CuGeO3 (C2/m) (at 600 K) was studied in r2SCAN+rVV10, where its median mean free path of heat carriers equals 14 nm, its v_median of heat-carrying phonons equals 2.8 km/s and its median phonon lifetime (heat-carrying modes) equals 4.7 ps. Within r2SCAN meta-GGA, tetragonal ZnCaGe2N4 (I-4) (at 300 K) is found to have a median mean free path of heat carriers of 85 nm, a v_median of heat-carrying phonons of 4.1 km/s and a median phonon lifetime (heat-carrying modes) of 18 ps. orthorhombic FeBa2SbS5 (Pnma) (at 600 K) was studied in r2SCAN+rVV10, where its median mean free path of heat carriers equals 14 nm, its v_median of heat-carrying phonons equals 2.0 km/s and its median phonon lifetime (heat-carrying modes) equals 6.7 ps. CdZnO2 (P3m1) (at 300 K) was studied in r2SCAN meta-GGA, where its median mean free path of heat carriers equals 29 nm, its v_median of heat-carrying phonons equals 2.0 km/s and its median phonon lifetime (heat-carrying modes) equals 15 ps. Within r2SCAN meta-GGA, SmBS3 (Pna21) (at 600 K) is found to have a median mean free path of heat carriers of 16 nm, a v_median of heat-carrying phonons of 2.5 km/s and a median phonon lifetime (heat-carrying modes) of 4.7 ps. cubic Li4Be3P3O12Br (P-43n) (at 300 K) was studied in r2SCAN meta-GGA, where its median mean free path of heat carriers equals 130 nm, its v_median of heat-carrying phonons equals 3.5 km/s and its median phonon lifetime (heat-carrying modes) equals 24 ps. Within r2SCAN+U, orthorhombic SrMn6O11 (strontium manganese oxide) (Cmc2_1) (at 600 K) is found to have a median mean free path of heat carriers of 9.6 nm, a v_median of heat-carrying phonons of 3.4 km/s and a median phonon lifetime (heat-carrying modes) of 2.7 ps. monoclinic Al2Te5 (aluminum telluride) (C2/m) (at 300 K) was studied in r2SCAN+rVV10, where its median mean free path of heat carriers equals 21 nm, its v_median of heat-carrying phonons equals 1.5 km/s and its median phonon lifetime (heat-carrying modes) equals 15 ps. Within r2SCAN meta-GGA, BaBiRuO6 (P312) (at 600 K) is found to have a median mean free path of heat carriers of 9.5 nm, a v_median of heat-carrying phonons of 2.1 km/s and a median phonon lifetime (heat-carrying modes) of 4.8 ps. orthorhombic IrSbS (Pca2_1) (at 600 K) was studied in r2SCAN meta-GGA, where its median mean free path of heat carriers equals 53 nm, its v_median of heat-carrying phonons equals 2.7 km/s and its median phonon lifetime (heat-carrying modes) equals 20 ps. Within r2SCAN meta-GGA, monoclinic LaSr2SbO6 (P2_1/c) (at 300 K) is found to have a median mean free path of heat carriers of 23 nm, a v_median of heat-carrying phonons of 2.8 km/s and a median phonon lifetime (heat-carrying modes) of 6.2 ps. MgAl2Se2S2 (R-3m) (at 300 K) was studied in r2SCAN+rVV10, where its median mean free path of heat carriers equals 62 nm, its v_median of heat-carrying phonons equals 2.7 km/s and its median phonon lifetime (heat-carrying modes) equals 20 ps. Within r2SCAN+rVV10, tetragonal Cu2BeSnTe4 (copper beryllium tin telluride) (I-4) (at 600 K) is found to have a median mean free path of heat carriers of 64 nm, a v_median of heat-carrying phonons of 1.9 km/s and a median phonon lifetime (heat-carrying modes) of 26 ps. Within r2SCAN+rVV10, MoTeSe (R3m) (at 600 K) is found to have a median mean free path of heat carriers of 50 nm, a v_median of heat-carrying phonons of 2.5 km/s and a median phonon lifetime (heat-carrying modes) of 15 ps. Within r2SCAN meta-GGA, cubic Ba2InTaO6 (barium indium tantalum oxide) (Fm-3m) (at 300 K) is found to have a median mean free path of heat carriers of 14 nm, a v_median of heat-carrying phonons of 2.9 km/s and a median phonon lifetime (heat-carrying modes) of 6.0 ps. Within r2SCAN+rVV10, CuAu-ordered InCuSe2 (at 300 K) is found to have a median mean free path of heat carriers of 170 nm, a v_median of heat-carrying phonons of 2.1 km/s and a median phonon lifetime (heat-carrying modes) of 91 ps.